First-principles data

crystal, space group, case, method, remark, net spin moment of the cell [μB], largest spin moment on one atom [μB]
tetragonal ordered Na₀.₅Li₀.₅BaH₃, P4/mmm, "Mg replacing Na, on 1 of 4 sublattice sites", DD-RSH-CAM, doubtful, 0.250, 0.006